According to DFT (PBEsol), CuGa2AsS2 [#119] (uniaxial strain ∥ [100]: +1%) (remark: without LO-TO splitting) has a highest optical phonon frequency at Γ of 341 1/cm.
According to PET-OMAD-S (machine-learned potential), MgZnAl intermetallic [#63] (remark: without LO-TO splitting) has a highest optical phonon frequency at Γ of 344 1/cm.